Simulation summary

When P replacing Co at the Σ = 9 (221)[1-10] symmetrical tilt grain boundary in C1 (fluorite) CoSi2 (0.79 solute atoms/nm²) is calculated with LAK + Landauer transport (remark: the same calculation in r2SCAN missed its lab check on pure metals' clean boundaries; the solute hardly binds there; the solute's site lies off the boundary plane; may not be converged), the solute-induced increase in specific grain boundary resistance is 0.1 fΩ m², the Sharvin-corrected specific resistance is 2.16 fΩ m², the average electron reflection coefficient is 63.5 % and the area-normalized Landauer conductance is 0.2942 ×10¹⁵ S/m². When a pair made of a carbon substitutional and a nitrogen substitutional (CGe–NGe) in diamond-cubic Ge (No. 227) (at the measured lattice, charge 0, spin 1/2, about C3v symmetry, nucleus: Ge with 4 Ge at 2.44 to 2.45 Å, 6.4 Å from the atom with the most spin, mean of 3 alike) is calculated with HSE06 hybrid DFT (remark: the isotropic part lacks core polarization), the ⁷³Ge A-tensor principal component with the smallest absolute value is -1.49 MHz, the principal HFCC A(⁷³Ge), intermediate in magnitude is -1.51 MHz and the principal component of A(⁷³Ge) with the largest absolute value is -2.93 MHz.